First-principles data

BAs [P6_3/mmc, #194], 2D sheet, layer count 1
functional: LDA
ionization potential: 5.10 eV

ScSb, (001) film, about 12 Å thick
functional: PBE
lattice constant a: 4.156 Å
mean distance to the nearest neighbour: 2.904 Å
height between the outermost atoms: 9.150 Å

Hg3Mg2STe4 [Cm, #8], neutral V_Mg (next to 4 Te), 30-atom simulation cell, with respect to the elemental phases
functional: LDA
formation energy: 3.09 eV

CuAu-type BiNa, (110) surface plane, 9.6 Å thin film
functional: PBEsol
density of states within about 0.2 eV of the Fermi level: 0.430 states/eV per atom

monoclinic ZrO2 [P2_1/c, #14], (001) surface plane, 8.0 Å thin film
functional: LDA
electron affinity: 3.68 eV
experiment: ZrO2 (phase not stated): electron affinity 2.4 eV

ScGe2NbO8 [I-4], neutral O vacancy (site 1 of 2), 24-atom cell
functional: PBE
calculated widest gap near the Fermi level: 1.495 eV
calculated gap between filled and empty levels: 1.495 eV

ReO3-type AlF3, neutral F_i, 32-atom host supercell
functional: PBE
net spin moment of the cell: 1 μB
largest spin moment on one atom: 0.792 μB

Ni2Ge [P63/mmc], (10-10) surface, 14.0 Å film
functional: PBE
mean distance to the nearest neighbour: 2.384 Å
distance between the film's outermost nuclei: 12.84 Å
shortest distance between two atoms: 2.257 Å

pseudobrookite-type Ti2MgO5, (001) surface plane, 5.1 Å thin film
functional: r²SCAN+rVV10
remark: doubtful: it includes the strain energy of another functional's geometry
surface energy: 1.65 J/m2

copper oxide (CuO), thin (101)-oriented layer, about 8 Å thick, with selenium in place of the outermost oxygen
functional: PBE+U
remark: doubtful: the cells may be in different spin or electronic states, so their differences needn't come from the stated change
density of states within about 0.2 eV of the Fermi level: 0.217 states/eV per atom
largest spin moment on one atom: 0.637 μB

Y2InCu intermetallic [P4/mmm, #123]
functional: PBEsol
density of states within about 0.4 eV of the Fermi level: 0.861 states/eV per atom

CsCl-type AgLi
functional: PBE+D3
remark: doubtful
mean Fermi velocity: 8.979 10⁵ m/s

vacancy-ordered double perovskite PdRb2Cl6 [Fm-3m, #225]
functional: WC
calculated band gap: 1.22 eV

indium gallium selenide (InGaSe2) [R3m, #160]
functional: PBE+D3(BJ)
electron effective mass: 0.08 m_e

W2MoSiGe5 [C2]
functional: PBE
volume: 15.3 Å³/atom

FeCoSi2 [P21], (100) surface, 4.4 Å film
functional: HSE03
largest spin moment on one atom: 2.586 μB